First-principles data

Calculations on a neutral yttrium vacancy (site 2 of 2) in MgY2HfO6 [R3, no. 146] (40-atom cell, from the pure elements) with PBEsol yield a ΔEf of 13.0 eV.

With PBEsol, we obtain for a neutral palladium vacancy in W2Ir9Pd [P4/mmm, no. 123] (48-atom cell, from the pure elements) a ΔEf of 1.8 eV.

Calculations on a neutral mercury-on-selenium antisite defect (next to 3 Cd and 1 Hg) in PbCd2Hg2Se5 [P1, no. 1] (30-atom cell, from the pure elements) with AM05 (remark: doubtful: it includes the strain energy of another functional's geometry) yield a ΔEf of 2.1 eV.

With r2SCAN, we obtain for a neutral Ge-on-P antisite in AuGeP2 [I-42d] (32-atom cell, from the pure elements) a ΔEf of 0.2 eV.

With PET-MAD-S 1.6 (machine-learned potential), we obtain for a neutral sulfur vacancy (site 7 of 7) in Mg4Zn4S7Se [Pm, no. 6] (32-atom cell, from the pure elements) a ΔEf of 4.6 eV.

Calculations on a neutral molybdenum-on-tungsten antisite defect in WMo2C3 [P-62m, no. 189] (36-atom cell, from the pure elements) with HSE06 (remark: doubtful: it includes the strain energy of another functional's geometry) yield a ΔEf of 0.1 eV.

With r2SCAN, we obtain for a neutral phosphorus-on-gallium antisite defect in GaAlP2 [P2/m, no. 10] (48-atom cell, from the pure elements) (remark: doubtful) a ΔEf of 2.4 eV.

With HSE06, we obtain for a neutral calcium vacancy in Ca3GeN3 [R-3, no. 148] (28-atom cell, from the pure elements) a ΔEf of 3.3 eV.

With MS0, we obtain for a neutral magnesium vacancy in Mg3RhPd2Ga3 [P-62m, no. 189] (27-atom cell, from the pure elements) (remark: doubtful: it includes the strain energy of another functional's geometry) a ΔEf of 2.0 eV.

Calculations on a neutral cesium vacancy (4-fold site) in Cs4ZnAs2 [R-3m, no. 166] (28-atom cell, from the pure elements) with LDA (remark: doubtful: it includes the strain energy of another functional's geometry) yield a ΔEf of 1.7 eV.

Calculations on a neutral germanium vacancy in In2SnGeTe4 [P2/m, no. 10] (32-atom cell, from the pure elements) with r²SCAN+rVV10+SOC yield a ΔEf of -0.2 eV.

Calculations on a neutral indium self-interstitial in Au3In4Sb2 [P3m1, no. 156] (36-atom cell, from the pure elements) with r²SCAN+D4 (remark: doubtful: it includes the strain energy of another functional's geometry) yield a ΔEf of 1.5 eV.